Relaxed structures from a DFT study of interstitial H near the interface of HfO2 on Ge(001)

They can include metastable forms and reference structures, such as a clean host or a free molecule. Learned potentials proposed many of the starting structures, and made any amorphous part.

A periodic cell (Ge88H5Hf37O86, charge +1), relaxed in HSE06:
216
Lattice="11.3521 0 0 0 11.3521 0 -0.0988 -0.4446 27.7928" pbc="T T T"
Ge 11.07 8.846 0.393
Ge 0.419 2.48 0.483
Ge 8.182 5.549 0.508
Ge 5.884 7.984 0.481
Ge 8.753 0.023 0.642
Ge 2.709 0.059 0.592
Ge 5.136 3.274 0.657
Ge 3.328 5.045 0.662
Ge 9.837 7.062 1.635
Ge 7.098 9.825 1.698
Ge 4.229 1.407 1.923
Ge 4.236 6.929 1.943
Ge 1.308 9.926 1.933
Ge 10.108 1.431 2.035
Ge 1.499 4.115 1.958
Ge 6.966 4.129 2.033
Ge 11.285 5.63 3.113
Ge 2.781 8.439 3.233
Ge 8.505 8.441 3.22
Ge 5.695 11.264 3.176
Ge 8.521 2.772 3.341
Ge 2.812 2.695 3.45
Ge 5.664 5.625 3.449
Ge 0.02 11.286 3.481
Ge 1.334 7.004 4.61
Ge 4.234 9.896 4.632
Ge 7.1 1.283 4.684
Ge 9.93 4.255 4.697
Ge 7.114 7.069 4.748
Ge 9.883 9.824 4.739
Ge 4.249 4.156 4.79
Ge 1.423 1.337 4.889
Ge 8.49 -0.094 6.145
Ge 5.688 2.707 6.136
Ge 2.717 5.568 6.053
Ge 11.328 8.401 6.11
Ge 5.69 8.538 6.083
Ge 11.32 2.809 6.175
Ge 8.53 5.654 6.163
Ge 2.872 11.247 6.197
Ge 3.978 7.256 7.296
Ge 7.172 4.099 7.521
Ge 1.385 9.823 7.543
Ge 4.3 1.319 7.604
Ge 9.915 1.329 7.562
Ge 1.405 4.206 7.601
Ge 9.953 7.025 7.606
Ge 7.092 9.879 7.597
H 4.937 6.186 8.117
Ge -0.017 -0.107 8.954
Ge 5.7 -0.086 9.034
Ge 8.554 2.746 9.013
Ge 2.851 2.756 8.97
Ge -0.001 5.601 9.024
Ge 2.747 8.446 9.036
Ge 8.55 8.482 8.996
Ge 5.884 5.341 9.191
Ge 1.413 1.31 10.335
Ge 7.128 1.341 10.428
Ge 9.984 4.158 10.44
Ge 7.131 7.057 10.38
Ge 4.245 9.829 10.385
Ge 4.201 4.136 10.505
Ge 1.36 7.011 10.491
Ge 9.965 9.875 10.491
Ge 2.809 -0.095 11.754
Ge 0.044 2.667 11.823
Ge 8.575 5.667 11.768
Ge 5.623 8.372 11.778
Ge 8.592 0.013 11.889
Ge 5.692 2.715 11.851
Ge 2.742 5.569 11.904
Ge 0.009 8.456 11.985
Ge 7.29 4.088 13.107
Ge 7.062 9.897 13.07
Ge 4.159 1.339 13.188
Ge 1.325 4.123 13.317
Ge 4.203 6.962 13.259
Ge 1.488 9.921 13.343
Ge 10.054 1.334 13.425
Ge 9.918 6.997 13.386
Ge 5.92 5.627 14.299
Ge 5.514 -0.2 14.442
Ge 9.102 3.283 14.585
Ge 10.814 5.071 14.56
Ge 8.193 8.35 14.55
Ge 3.185 8.723 14.638
Ge 2.619 2.53 14.69
O 6.777 7.208 14.68
Ge 0.274 0.072 14.916
O 4.377 9.99 15.213
O 1.476 1.335 15.513
H 6.34 0.453 15.562
O 5.867 5.18 15.998
H 11.268 5.298 15.992
O 3.54 2.854 16.104
O 2.577 8.444 16.223
O 7.983 8.807 16.241
O 8.635 3.013 16.26
O 10.888 10.763 16.326
O 2.996 5.626 16.359
O 8.459 5.931 16.663
Hf 6.566 7.104 16.849
O 0.011 7.883 17.003
O 4.956 8.077 17.147
O 4.308 0.536 17.332
Hf 1.812 6.887 17.426
O 8.07 0.488 17.508
O 5.753 3.019 17.511
Hf 7.459 4.17 17.464
O 2.067 10.635 17.523
Hf 3.954 4.383 17.552
Hf 4.012 9.806 17.556
Hf 2.401 1.286 17.744
O 0.238 5.619 17.907
Hf 6.191 1.095 17.971
Hf 0.236 9.684 18.044
O 2.179 3.313 18.093
Hf 9.812 6.692 18.171
Hf 8.153 9.809 18.163
O 6.083 10.281 18.192
O 5.814 5.621 18.341
Hf 9.71 1.532 18.544
O 7.562 7.708 18.517
O 0.469 1.199 18.58
O 9.831 8.601 18.771
O 2.77 5.655 18.892
O 1.839 8.31 18.891
O 9.837 10.877 18.883
O 8.01 2.71 18.963
O 10.428 3.466 18.966
O 8.289 5.253 18.957
Hf 0.882 4.25 19.284
O 3.932 9.866 19.565
O 2.859 1.112 19.76
O 5.721 0.965 19.862
O 4.219 3.756 19.864
Hf 6.749 6.438 19.923
O 0.613 10.216 20.043
O 7.715 10.178 20.131
O 10.209 6.131 20.168
Hf 9.04 4.037 20.459
O 5.943 8.16 20.519
O 10.043 1.374 20.617
Hf 5.712 10.237 20.573
Hf 0.969 0.845 20.672
Hf 2.398 9.099 20.745
O 1.231 2.869 20.82
Hf 3.378 5.433 20.846
Hf 4.408 2.088 20.9
O 1.222 5.435 21.003
Hf 9.521 10.427 20.995
O 7.817 5.441 21.323
O 3.326 7.355 21.336
O 5.344 5.783 21.463
O 10.433 3.921 21.909
Hf 10.963 6.754 21.924
O 9.524 8.596 21.905
O 8.044 3.032 22.046
O 4.16 9.552 22.031
O 2.004 10.839 21.995
O 0.88 8.327 22.125
O 5.413 0.321 22.222
O 10.903 -0.123 22.353
O 8.351 0.162 22.37
Hf 5.143 7.762 22.398
O 3.203 1.751 22.479
O 5.326 3.148 22.493
O 3.025 4.394 22.529
Hf 0.999 3.903 22.612
Hf 9.653 1.87 22.742
O 6.736 9.223 22.731
Hf 6.751 4.506 22.757
Hf 3.634 -0.121 23.293
O 9.524 6.457 23.347
O 0.339 2.068 23.381
O 6.749 6.7 23.368
Hf 0.593 9.882 23.444
O 0.625 5.734 23.513
Hf 8.372 8.215 23.642
Hf 6.781 -0.189 23.741
Hf 3.844 3.213 23.967
O 4.592 7.498 24.332
O 2.426 9.874 24.306
O 9.538 3.417 24.422
O 10.32 9.077 24.431
O 9.286 1 24.618
O 4.986 10.436 24.621
O 1.857 3.707 24.657
O 7.377 4.551 24.719
O 6.712 1.624 24.752
O 4.881 4.732 24.769
O 3.091 1.413 24.915
O 7.968 9.9 24.886
Hf 9.361 5.396 25.048
O 0.285 -0.13 25.124
Hf 1.12 1.737 25.217
Hf 6.072 6.311 25.277
Hf 1.436 5.742 25.432
O 8.111 7.007 25.455
Hf 8.242 2.456 25.622
Hf 3.668 8.877 25.554
Hf 9.709 10.648 25.575
O 2.172 7.533 25.691
O 10.987 5.756 26.149
O 5.234 7.82 26.648
O 11.203 2.475 26.662
O 8.619 4.13 26.948
O 2.578 4.967 26.917
H 0.307 8.043 26.878
O 8.499 0.59 26.988
H 5.506 2.43 27.039
O 3.395 9.943 27.251
O 1.564 0.874 27.607
O 6.702 6.08 27.624
O 9.855 9.777 27.578

A periodic cell (Ge88H5Hf37O86, net moment 1 μB), relaxed in HSE06:
216
Lattice="11.3521 0 0 0 11.3521 0 -0.0988 -0.4446 27.7928" pbc="T T T"
Ge 11.062 8.853 0.405
Ge 0.416 2.488 0.486
Ge 8.169 5.557 0.504
Ge 5.877 7.987 0.481
Ge 8.751 0.03 0.645
Ge 2.704 0.073 0.589
Ge 5.131 3.298 0.652
Ge 3.324 5.061 0.669
Ge 9.815 7.071 1.635
Ge 7.095 9.832 1.697
Ge 4.227 1.43 1.912
Ge 1.307 9.937 1.935
Ge 10.105 1.439 2.04
Ge 1.493 4.125 1.96
Ge 6.962 4.138 2.038
Ge 4.231 6.94 1.953
Ge 11.271 5.643 3.103
Ge 8.491 8.446 3.231
Ge 2.776 8.451 3.244
Ge 5.687 11.282 3.157
Ge 8.518 2.778 3.349
Ge 2.812 2.708 3.454
Ge 5.661 5.633 3.46
Ge 0.018 11.293 3.487
Ge 1.324 7.003 4.604
Ge 4.24 9.919 4.62
Ge 7.094 1.285 4.685
Ge 9.929 4.266 4.7
Ge 9.88 9.827 4.745
Ge 4.241 4.17 4.807
Ge 7.099 7.081 4.77
Ge 1.424 1.346 4.894
Ge 5.693 2.715 6.143
Ge 2.712 5.604 6.052
Ge -0.022 8.402 6.112
Ge 5.651 8.555 6.078
Ge 8.484 -0.092 6.153
Ge 11.319 2.818 6.182
Ge 8.521 5.65 6.172
Ge 2.872 11.246 6.197
Ge 3.934 7.304 7.269
Ge 7.178 4.091 7.542
Ge 1.378 9.831 7.544
Ge 4.299 1.323 7.604
Ge 9.91 1.335 7.572
Ge 1.419 4.215 7.598
Ge 9.95 7.027 7.609
Ge 7.084 9.867 7.594
H 4.927 6.253 8.18
Ge -0.026 -0.103 8.943
Ge 5.704 -0.086 9.032
Ge 8.555 2.749 9.014
Ge 2.865 2.767 8.983
Ge 0.003 5.602 9.023
Ge 2.736 8.461 9.008
Ge 8.535 8.466 9.01
Ge 5.886 5.331 9.166
Ge 1.417 1.306 10.327
Ge 7.131 1.341 10.431
Ge 9.99 4.157 10.443
Ge 7.145 7 10.389
Ge 4.247 9.816 10.372
Ge 4.254 4.122 10.512
Ge 1.376 7.013 10.48
Ge 9.966 9.868 10.485
Ge 2.82 -0.1 11.745
Ge 0.051 2.659 11.818
Ge 8.599 5.667 11.791
Ge 5.636 8.35 11.756
Ge 8.595 0.004 11.885
Ge 5.701 2.697 11.876
Ge 2.764 5.553 11.88
Ge 0.015 8.447 11.981
Ge 7.308 4.079 13.121
Ge 7.068 9.877 13.06
Ge 4.175 1.312 13.201
Ge 4.209 6.953 13.244
Ge 1.347 4.113 13.304
Ge 1.497 9.916 13.332
Ge 10.056 1.329 13.421
Ge 9.944 6.987 13.405
Ge 5.925 5.621 14.297
Ge 5.521 11.118 14.445
Ge 8.203 8.339 14.549
Ge 9.122 3.278 14.602
Ge 10.846 5.056 14.564
Ge 3.186 8.707 14.63
Ge 2.629 2.512 14.684
O 6.78 7.202 14.69
Ge 0.274 0.061 14.902
O 4.391 9.955 15.23
O 1.475 1.325 15.513
H 6.347 0.418 15.569
O 5.864 5.179 16.003
H -0.055 5.267 15.998
O 3.518 2.832 16.127
O 2.575 8.433 16.22
O 7.978 8.803 16.244
O 8.672 3.007 16.29
O 10.891 10.752 16.317
O 2.992 5.615 16.365
O 8.456 5.925 16.672
Hf 6.563 7.101 16.849
O 0.006 7.88 17.01
O 4.944 8.05 17.183
O 4.301 0.52 17.323
Hf 1.813 6.883 17.428
O 8.061 0.486 17.503
O 5.757 3.01 17.504
Hf 7.465 4.166 17.465
O 2.062 10.633 17.524
Hf 3.955 4.378 17.556
Hf 4 9.79 17.553
Hf 2.399 1.29 17.718
O 0.238 5.622 17.924
Hf 6.178 1.082 17.956
Hf 0.231 9.684 18.035
O 2.179 3.313 18.108
Hf 9.81 6.693 18.178
Hf 8.151 9.806 18.157
O 6.08 10.269 18.191
O 5.816 5.608 18.349
Hf 9.704 1.538 18.529
O 7.566 7.701 18.519
O 0.468 1.202 18.569
O 9.828 8.603 18.779
O 2.774 5.656 18.895
O 1.846 8.313 18.887
O 9.834 10.881 18.866
O 8.012 2.711 18.973
O 10.429 3.465 18.973
O 8.291 5.249 18.963
Hf 0.88 4.248 19.291
O 3.93 9.869 19.565
O 2.858 1.116 19.747
O 5.718 0.962 19.851
O 4.222 3.757 19.864
Hf 6.75 6.433 19.924
O 0.598 10.211 20.041
O 7.718 10.179 20.127
O 10.206 6.136 20.177
Hf 9.036 4.03 20.463
O 5.943 8.158 20.517
O 10.042 1.368 20.607
Hf 5.714 10.235 20.566
Hf 0.971 0.845 20.651
Hf 2.399 9.099 20.743
O 1.228 2.865 20.828
Hf 3.379 5.433 20.848
Hf 4.407 2.084 20.892
O 1.221 5.435 21.006
Hf 9.529 10.429 20.983
O 7.815 5.436 21.327
O 3.325 7.355 21.335
O 5.342 5.784 21.466
O 10.432 3.91 21.911
Hf 10.963 6.757 21.928
O 9.528 8.6 21.904
O 8.042 3.028 22.05
O 4.161 9.553 22.028
O 2.005 10.841 21.984
O 0.882 8.33 22.126
O 5.416 0.322 22.213
O 10.905 -0.115 22.35
O 8.355 0.159 22.365
Hf 5.145 7.764 22.398
O 3.205 1.751 22.474
O 5.325 3.145 22.488
O 3.022 4.39 22.527
Hf 0.997 3.9 22.62
Hf 9.657 1.867 22.742
O 6.737 9.226 22.726
Hf 6.747 4.505 22.762
Hf 3.635 -0.12 23.287
O 9.525 6.457 23.35
O 0.337 2.073 23.4
O 6.751 6.706 23.366
Hf 0.592 9.889 23.441
O 0.626 5.732 23.512
Hf 8.372 8.217 23.639
Hf 6.785 -0.186 23.735
Hf 3.845 3.212 23.964
O 4.592 7.502 24.328
O 2.426 9.881 24.298
O 9.531 3.418 24.424
O 10.322 9.081 24.428
O 9.286 0.998 24.616
O 4.988 10.44 24.613
O 6.714 1.626 24.747
O 1.863 3.708 24.662
O 7.372 4.56 24.719
O 4.882 4.737 24.753
O 3.098 1.414 24.91
O 7.968 9.902 24.883
O 0.285 -0.129 25.124
Hf 9.355 5.395 25.054
Hf 1.125 1.736 25.233
Hf 6.07 6.316 25.279
Hf 1.436 5.745 25.435
O 8.11 7.014 25.453
Hf 8.245 2.45 25.628
Hf 3.665 8.882 25.554
Hf 9.71 10.648 25.578
O 2.17 7.54 25.677
O 10.985 5.755 26.146
O 5.227 7.829 26.645
O 11.198 2.484 26.66
O 8.614 4.135 26.943
O 2.579 4.986 26.918
H 0.29 8.044 26.888
O 8.498 0.597 26.985
H 5.502 2.467 27.029
O 3.381 9.957 27.238
O 1.56 0.885 27.59
O 6.683 6.077 27.605
O 9.855 9.788 27.574

A periodic cell (Ge88H5Hf37O86, net moment 1 μB), relaxed in HSE06:
216
Lattice="11.3521 0 0 0 11.3521 0 -0.0988 -0.4446 27.7928" pbc="T T T"
Ge 11.089 8.848 0.402
Ge 0.409 2.484 0.487
Ge 8.183 5.551 0.516
Ge 5.882 7.984 0.487
Ge 2.704 0.062 0.589
Ge 8.757 0.021 0.651
Ge 5.135 3.283 0.672
Ge 3.32 5.048 0.68
Ge 9.862 7.057 1.629
Ge 7.103 9.825 1.706
Ge 4.239 1.391 1.912
Ge 10.105 1.434 2.047
Ge 1.492 4.107 1.969
Ge 4.236 6.932 1.954
Ge 1.314 9.933 1.951
Ge 6.958 4.147 2.054
Ge 11.292 5.63 3.14
Ge 8.528 8.436 3.201
Ge 5.696 11.26 3.193
Ge 2.784 8.442 3.257
Ge 2.812 2.665 3.432
Ge 8.516 2.78 3.353
Ge 5.653 5.64 3.482
Ge 0.017 11.29 3.497
Ge 1.336 7.011 4.643
Ge 7.089 1.301 4.703
Ge 9.913 4.266 4.72
Ge 7.122 7.118 4.742
Ge 9.874 9.828 4.742
Ge 4.233 9.905 4.659
Ge 4.198 4.147 4.781
Ge 1.418 1.342 4.898
Ge 5.681 2.746 6.149
Ge 2.704 5.569 6.084
Ge 11.315 8.409 6.121
Ge 5.699 8.569 6.103
Ge 2.865 -0.099 6.213
Ge 8.488 -0.083 6.151
Ge 11.315 2.816 6.185
Ge 8.489 5.657 6.179
H 5.5 5.784 6.343
Ge 4.53 6.732 7.232
Ge 1.437 9.763 7.549
Ge 4.303 1.332 7.607
Ge 9.925 1.321 7.567
Ge 1.395 4.207 7.615
Ge 7.109 4.156 7.585
Ge 9.939 7.02 7.61
Ge 7.098 9.893 7.608
Ge 0.008 -0.14 8.954
Ge 5.692 -0.085 9.045
Ge 2.858 2.772 8.985
Ge 8.54 2.753 9.002
Ge -0.006 5.607 9.039
Ge 2.843 8.327 8.964
Ge 8.529 8.468 9.011
Ge 5.685 5.537 9.056
Ge 1.414 1.31 10.324
Ge 7.123 1.35 10.426
Ge 9.972 4.155 10.436
Ge 7.089 7.027 10.367
Ge 4.225 9.795 10.355
Ge 4.22 4.19 10.484
Ge 1.38 7.032 10.475
Ge 9.958 9.867 10.483
Ge 2.799 -0.103 11.742
Ge 0.041 2.667 11.82
Ge 5.683 2.739 11.833
Ge 8.552 5.663 11.758
Ge 5.633 8.387 11.774
Ge 8.586 0.015 11.885
Ge 2.728 5.566 11.9
Ge 0.004 8.457 11.979
Ge 7.281 4.087 13.111
Ge 7.061 9.904 13.078
Ge 4.16 1.342 13.165
Ge 4.2 6.97 13.24
Ge 1.324 4.122 13.316
Ge 1.482 9.918 13.335
Ge 10.048 1.334 13.417
Ge 9.909 6.988 13.367
Ge 5.91 5.633 14.299
Ge 5.508 -0.191 14.44
Ge 10.807 5.068 14.55
Ge 8.194 8.35 14.548
Ge 9.096 3.281 14.585
Ge 3.185 8.723 14.633
Ge 2.618 2.522 14.685
O 6.777 7.207 14.692
Ge 0.266 0.07 14.909
O 4.375 9.994 15.22
O 1.475 1.326 15.515
H 6.318 0.473 15.567
O 5.864 5.183 16.003
H 11.253 5.299 15.982
O 3.521 2.833 16.121
O 2.584 8.441 16.226
O 7.988 8.801 16.247
O 8.644 3.011 16.27
O 10.892 10.758 16.327
O 2.995 5.617 16.365
O 8.459 5.927 16.672
Hf 6.57 7.102 16.849
O 0.014 7.881 17.008
O 4.959 8.07 17.163
O 4.309 0.531 17.337
Hf 1.816 6.885 17.427
O 8.073 0.484 17.509
O 5.755 3.014 17.509
Hf 7.463 4.168 17.464
O 2.068 10.635 17.527
Hf 3.957 4.379 17.555
Hf 4.01 9.801 17.551
Hf 2.404 1.29 17.726
O 0.242 5.62 17.918
Hf 6.192 1.09 17.967
Hf 0.238 9.683 18.04
O 2.183 3.313 18.108
Hf 9.815 6.691 18.177
Hf 8.157 9.804 18.161
O 6.087 10.277 18.195
O 5.816 5.615 18.349
Hf 9.712 1.531 18.541
O 7.57 7.703 18.522
O 0.473 1.2 18.576
O 9.835 8.599 18.777
O 2.777 5.655 18.896
O 1.846 8.308 18.891
O 9.84 10.876 18.88
O 8.013 2.707 18.967
O 10.431 3.463 18.971
O 8.293 5.247 18.962
Hf 0.883 4.25 19.291
O 3.935 9.865 19.564
O 2.863 1.114 19.755
O 5.725 0.964 19.86
O 4.226 3.755 19.87
Hf 6.754 6.433 19.925
O 0.612 10.212 20.043
O 7.721 10.177 20.133
O 10.212 6.129 20.175
Hf 9.041 4.03 20.464
O 5.948 8.158 20.52
O 10.044 1.371 20.615
Hf 5.716 10.235 20.568
Hf 0.977 0.843 20.661
Hf 2.404 9.097 20.744
O 1.231 2.865 20.827
Hf 4.411 2.084 20.9
Hf 3.383 5.43 20.85
O 1.226 5.433 21.008
Hf 9.528 10.426 20.993
O 7.821 5.437 21.327
O 3.331 7.353 21.337
O 5.347 5.781 21.468
O 10.436 3.915 21.914
Hf 10.968 6.749 21.93
O 9.531 8.596 21.907
O 8.046 3.028 22.048
O 4.168 9.552 22.028
O 2.01 10.837 21.989
O 0.885 8.323 22.124
O 5.419 0.32 22.221
O 10.91 -0.122 22.352
O 8.358 0.16 22.373
Hf 5.15 7.762 22.4
O 3.206 1.748 22.479
O 5.329 3.144 22.499
O 3.027 4.389 22.532
Hf 1.002 3.897 22.621
Hf 9.658 1.866 22.748
O 6.743 9.222 22.732
Hf 6.754 4.504 22.763
Hf 3.639 -0.124 23.292
O 0.34 2.067 23.397
O 9.53 6.452 23.352
O 6.755 6.704 23.368
Hf 0.598 9.88 23.441
O 0.632 5.728 23.515
Hf 8.377 8.211 23.644
Hf 6.787 -0.194 23.743
Hf 3.846 3.211 23.972
O 4.598 7.495 24.329
O 2.434 9.866 24.294
O 9.529 3.411 24.425
O 10.33 9.071 24.431
O 9.311 0.99 24.623
O 4.993 10.436 24.619
O 1.862 3.701 24.664
O 7.372 4.565 24.719
O 6.737 1.615 24.759
O 4.878 4.732 24.772
O 3.098 1.407 24.914
O 7.978 9.899 24.887
O 0.299 -0.142 25.127
Hf 9.354 5.39 25.057
Hf 1.125 1.727 25.233
Hf 6.076 6.311 25.282
Hf 1.437 5.733 25.441
O 8.116 7.013 25.454
Hf 8.267 2.43 25.645
Hf 3.668 8.87 25.556
Hf 9.722 10.636 25.584
O 2.177 7.525 25.68
O 10.985 5.749 26.148
O 5.233 7.821 26.649
O 11.184 2.462 26.658
O 8.614 4.128 26.948
O 2.57 4.965 26.928
H 0.326 8.066 26.882
O 8.512 0.588 26.989
H 5.51 2.456 27.049
O 3.366 9.942 27.233
O 1.562 0.884 27.6
O 6.706 6.084 27.617
O 9.863 9.777 27.583

A periodic cell (Ge88H5Hf37O86, charge -1), relaxed in HSE06:
216
Lattice="11.3521 0 0 0 11.3521 0 -0.0988 -0.4446 27.7928" pbc="T T T"
Ge 11.076 8.845 0.426
Ge 0.426 2.483 0.495
Ge 8.186 5.547 0.518
Ge 5.89 7.973 0.49
Ge 2.714 0.068 0.599
Ge 8.764 0.021 0.656
Ge 5.146 3.272 0.676
Ge 3.343 5.046 0.677
Ge 9.838 7.062 1.661
Ge 7.105 9.814 1.706
Ge 4.239 1.402 1.942
Ge 10.12 1.431 2.049
Ge 1.511 4.117 1.966
Ge 4.247 6.926 1.967
Ge 1.323 9.931 1.952
Ge 6.974 4.13 2.052
Ge 11.308 5.637 3.131
Ge 8.503 8.439 3.247
Ge 5.695 11.237 3.189
Ge 2.786 8.436 3.264
Ge 8.529 2.765 3.361
Ge 2.825 2.703 3.468
Ge 5.673 5.621 3.48
Ge 0.032 11.288 3.503
Ge 7.101 1.259 4.687
Ge 9.953 4.255 4.699
Ge 1.359 6.988 4.653
Ge 4.253 9.872 4.669
Ge 4.249 4.16 4.829
Ge 7.114 7.077 4.786
Ge 9.893 9.822 4.762
Ge 1.437 1.34 4.911
Ge 5.718 2.703 6.138
Ge 2.781 5.616 6.125
Ge -0.014 8.397 6.13
Ge 8.492 -0.099 6.164
Ge -0.02 2.819 6.196
Ge 8.562 5.652 6.164
Ge 5.666 8.503 6.154
Ge 2.889 11.244 6.219
Ge 7.179 4.134 7.508
Ge 4.172 7.096 7.506
Ge 4.305 1.335 7.621
Ge 9.908 1.343 7.575
Ge 1.428 4.212 7.612
Ge 9.942 7.048 7.635
Ge 1.401 9.814 7.563
Ge 7.109 9.859 7.618
H 4.377 4.293 7.673
Ge 5.325 5.265 8.627
Ge 5.697 -0.095 9.036
Ge 11.315 -0.125 8.954
Ge 2.841 2.753 9.013
Ge 8.542 2.781 9.011
Ge 0 5.603 9.026
Ge 2.789 8.43 9.015
Ge 8.476 8.415 9.065
Ge 6.917 6.848 10.176
Ge 1.389 1.298 10.332
Ge 7.113 1.362 10.422
Ge 4.241 9.823 10.404
Ge 4.2 4.173 10.511
Ge 9.968 4.18 10.455
Ge 1.371 7.026 10.483
Ge 9.929 9.856 10.473
Ge 8.493 5.71 11.689
Ge 5.67 8.331 11.709
Ge 2.795 -0.093 11.754
Ge 0.031 2.671 11.819
Ge 5.687 2.755 11.849
Ge 8.577 0.017 11.878
Ge 2.737 5.575 11.913
Ge -0.009 8.456 11.968
Ge 7.041 9.888 13.048
Ge 7.305 4.108 13.104
Ge 4.158 1.351 13.173
Ge 4.215 6.989 13.227
Ge 1.316 4.129 13.316
Ge 9.875 6.984 13.328
Ge 1.477 9.913 13.338
Ge 10.038 1.34 13.42
Ge 5.911 5.635 14.291
Ge 5.502 -0.202 14.426
Ge 10.798 5.085 14.533
Ge 8.189 8.359 14.533
Ge 9.102 3.291 14.591
Ge 3.184 8.721 14.628
Ge 2.614 2.528 14.683
O 6.773 7.214 14.702
Ge 0.26 0.069 14.899
O 4.371 9.992 15.232
O 1.472 1.325 15.519
H 6.314 0.457 15.56
O 5.865 5.188 16.006
H 11.252 5.344 15.957
O 3.499 2.829 16.14
O 2.588 8.44 16.232
O 7.987 8.805 16.246
O 8.66 3.016 16.288
O 10.891 10.764 16.328
O 2.991 5.617 16.373
O 8.456 5.93 16.682
Hf 6.57 7.106 16.844
O 0.007 7.889 17.016
O 4.956 8.063 17.188
O 4.303 0.528 17.333
Hf 1.814 6.889 17.429
O 8.066 0.489 17.503
O 5.757 3.015 17.506
Hf 7.465 4.173 17.462
Hf 4.001 9.797 17.543
O 2.064 10.639 17.534
Hf 3.956 4.382 17.558
Hf 2.4 1.301 17.7
O 0.24 5.631 17.933
Hf 6.183 1.089 17.951
Hf 0.232 9.692 18.033
O 2.181 3.318 18.124
Hf 9.811 6.699 18.183
Hf 8.155 9.807 18.152
O 6.087 10.276 18.2
O 5.816 5.613 18.356
Hf 9.707 1.541 18.527
O 7.575 7.703 18.523
O 0.473 1.207 18.57
O 9.834 8.608 18.794
O 2.778 5.663 18.902
O 1.845 8.313 18.896
O 9.838 10.885 18.861
O 8.016 2.712 18.975
O 10.432 3.467 18.977
O 8.295 5.248 18.967
Hf 0.88 4.257 19.297
O 3.934 9.869 19.561
O 2.863 1.121 19.746
O 5.725 0.967 19.849
O 4.228 3.761 19.87
Hf 6.756 6.434 19.923
O 0.592 10.213 20.048
O 7.729 10.181 20.13
O 10.209 6.133 20.185
Hf 9.038 4.027 20.468
O 5.952 8.16 20.519
Hf 0.983 0.849 20.643
O 10.048 1.367 20.607
Hf 5.721 10.237 20.555
Hf 2.406 9.1 20.741
O 1.232 2.868 20.834
Hf 4.41 2.084 20.887
Hf 3.385 5.436 20.852
O 1.226 5.439 21.014
Hf 9.546 10.425 20.976
O 7.815 5.431 21.33
O 3.333 7.359 21.34
O 5.347 5.787 21.473
O 10.438 3.907 21.916
Hf 10.973 6.755 21.934
O 9.539 8.598 21.907
O 4.174 9.555 22.024
O 2.015 10.841 21.981
O 8.05 3.026 22.058
O 0.891 8.329 22.128
O 5.429 0.32 22.213
O 10.913 -0.115 22.354
O 8.367 0.157 22.369
Hf 5.157 7.767 22.401
O 3.215 1.747 22.474
O 5.333 3.141 22.487
O 3.027 4.386 22.527
Hf 1.002 3.898 22.627
Hf 9.667 1.861 22.746
O 6.751 9.222 22.734
Hf 6.751 4.503 22.771
Hf 3.648 -0.124 23.285
O 0.346 2.071 23.409
O 9.536 6.453 23.355
O 6.763 6.707 23.368
Hf 0.604 9.889 23.44
O 0.638 5.729 23.52
Hf 8.385 8.215 23.643
Hf 6.799 -0.19 23.733
Hf 3.854 3.208 23.962
O 4.607 7.503 24.331
O 2.441 9.872 24.293
O 9.54 3.414 24.431
O 10.337 9.075 24.43
O 9.313 0.991 24.622
O 5.001 10.439 24.614
O 1.875 3.703 24.667
O 7.383 4.566 24.724
O 4.899 4.736 24.736
O 6.743 1.619 24.751
O 3.111 1.41 24.91
O 7.984 9.902 24.885
O 0.303 -0.138 25.129
Hf 9.364 5.39 25.062
Hf 1.137 1.728 25.242
Hf 6.086 6.316 25.284
Hf 1.451 5.737 25.445
O 8.123 7.017 25.454
Hf 8.272 2.433 25.644
Hf 3.677 8.878 25.56
Hf 9.727 10.638 25.587
O 2.186 7.532 25.678
O 10.999 5.746 26.15
O 11.203 2.469 26.664
O 5.235 7.818 26.652
O 8.629 4.131 26.946
O 2.602 4.978 26.921
H 0.301 8.037 26.907
O 8.517 0.59 26.989
H 5.517 2.438 27.052
O 3.382 9.959 27.232
O 1.576 0.885 27.593
O 6.707 6.072 27.605
O 9.867 9.78 27.58
